Calculated properties

Compound, Space group, System, Method, Remark, Result
ZrSiO4, I41/amd, interstitial Ta, r2SCAN meta-GGA, this charge state isn't settled, Bader charge of the Ta atom (defect charge -2) 0.83 e; Bader charge of the Ta atom (defect charge -3) 0.62 e
Mg3CdTe4, P-43m, "Ta_{i} defect, an ordered alloy", r2SCAN+rVV10, -, Bader charge of the Ta atom (defect charge +3) 1.15 e; Bader charge of the Ta atom (defect charge +2) 0.87 e; Bader charge of the Ta atom (defect charge +1) 0.81 e
InAl3P4, P-43m, "Ta on In's site, an ordered alloy", r2SCAN meta-GGA, -, Bader charge of the Ta atom (defect charge +2) 1.76 e; Bader charge of the Ta atom (defect charge +1) 1.61 e; Bader charge of the Ta atom (defect charge 0) 1.41 e